Q: What does HSE06 give for C20H12N6O2 in P2_1/c, no. 14?
A: The calculated bandgap is 3.12 eV.

Q: What does HSE06 give for C5H8AgBrN2 in C2/c, no. 15?
A: The calculated bandgap is 4.03 eV.

Q: What does HSE06 give for Sr2Ca2Bi2O in I4/mmm?
A: The calculated bandgap is 1.32 eV.

Task: estimate the GW (G0W0@r2SCAN) result for Y2OS2 in P21/c.
Answer: calculated bandgap 4.10 eV

Task: estimate the HSE06 result for C15H11FN2O3S in P-1.
Answer: calculated bandgap 3.42 eV

Q: What does HSE06 give for CsMgZn3P3 in Pmm2, no. 25?
A: The calculated bandgap is 1.32 eV.

Task: estimate the HSE06 result for RbLi2SbS4 in I-42m.
Answer: calculated bandgap 3.29 eV

Task: estimate the HSE06 result for K2Ag2GeBr6 in C2/m.
Answer: calculated bandgap 2.69 eV

Task: estimate the HSE06 result for SrZrNi2As2 in P6_3/mmc, no. 194.
Answer: calculated bandgap 0.00 eV

Q: What does HSE06 give for Sc2SiTe in R-3m, no. 166?
A: The calculated bandgap is 0.00 eV.

Q: What does HSE06 give for Ca3WN4 in Pnma?
A: The calculated bandgap is 3.48 eV.

Task: estimate the HSE06 result for NaPuO2(CO3) in P6_3/mmc, no. 194.
Answer: calculated bandgap 4.53 eV

Q: What does HSE06 give for BaHgCdBr6 in P312, no. 149?
A: The calculated bandgap is 3.32 eV.

Task: estimate the r2SCAN result for Gd3RhAl3Ge2 in P-62m.
Answer: calculated bandgap 0.00 eV

Task: estimate the HSE06 result for Rb2K2BeP2 in R-3m.
Answer: calculated bandgap 1.69 eV

Q: What does HSE06 give for Ca2SiO4 in P2_1/m, no. 11?
A: The calculated bandgap is 6.45 eV.

In the lab, Cu2ZnGeSe4 (phase not stated) shows a band gap of 1.63 eV (direct).
Task: estimate the HSE06 result for stannite Cu2ZnGeSe4 in I-42m.
Answer: calculated bandgap 0.81 eV

Task: estimate the HSE06 result for MgSnF4 in C2/c, no. 15.
Answer: calculated bandgap 4.56 eV

Q: What does r2SCAN give for Sr2Zn7 in R-3m?
A: The calculated bandgap is 0.00 eV.

Q: What does HSE06 give for K2EuBe2F8 in R-3m, no. 166?
A: The calculated bandgap is 3.79 eV.

Q: What does HSE06 give for K2PaPuSe4 in P2/m?
A: The calculated bandgap is 0.00 eV.

Task: estimate the HSE06 result for Hf3ZrN3 in I-43m, no. 217.
Answer: calculated bandgap 0.00 eV

Q: What does r2SCAN give for Ca2Ni4GaAs3 in P-4m2, no. 115?
A: The calculated bandgap is 0.00 eV.

Q: What does HSE06 give for Sr8P5Cl in I-4, no. 82?
A: The calculated bandgap is 2.18 eV.